According to rev-vdW-DF2, the reaction Rh(hfac)(CO)2* → Rh(CO)2* + hfac* on Rh(111) precovered with 5.7 CO per nm² (1.57 nm² cell, hfac: hexafluoroacetylacetonate) (remark: this method missed its lab check on clean surfaces' barriers; the barrier may be too high, as the path starts above the reactants' lowest state) has an activation barrier from the adsorbed reactant of 0.89 eV, an energy of the transition state relative to the gas-phase reactant of -1.58 eV and an energy of the transition state less that on the clean surface, both relative to the gas of 0.94 eV. According to RPBE//rev-vdW-DF2, the reaction Ru(EtCp)2* → Ru(EtCp)* + (EtCp)* on Ru(10-15) precovered with 5.9 NH per nm² (surface cell area 1.69 nm²) (remark: the layer rearranges into a higher form than its reference, and a lower one may exist; an adsorbate's ring lies on the surface, and has nearly left its metal; an adsorbed state may be short-lived; the barrier may be too high, as the path starts above the reactants' lowest state; the search may have missed a lower arrangement of the layer; the reactant is unbound in this method, so this means little) has an activation barrier from the adsorbed reactant of 0.73 eV. At the optB88-vdW//rev-vdW-DF2 level, Ir(CH₂CHCH₂)(CH₂CHCH)(a) → Ir(CH₂CHCH₂)(a) + CH₂CHCH(a) on the iridium (100) surface (remark: the same calculation in rev-vdW-DF2 missed its lab check) shows an activation barrier from the adsorbed reactant of 0.38 eV. According to rev-vdW-DF2, CH₃CH₂I* → CH₃CHI* + H* on Mo(110) precovered with 8.9 Cl/nm² (surface cell area 1.12 nm²) (remark: this method missed its lab check on clean surfaces' barriers; the layer rearranges into a higher form than its reference, and a lower one may exist) has an activation barrier from the adsorbed reactant of 1.90 eV, a reverse activation barrier from the separately adsorbed products of 0.47 eV and an energy of the transition state relative to the gas-phase reactant of 1.57 eV.